Formula, Space group, Method, E_f [eV per atom]
SrAuF6, C2/m, r2SCAN meta-GGA, -2.3
CuScSnS3, No. 62, r2SCAN meta-GGA, -1.1
Ca2Zn5Ge3, P-4m2, r2SCAN meta-GGA, -0.3
MgTiCu2, No. 123, r2SCAN meta-GGA, -0.1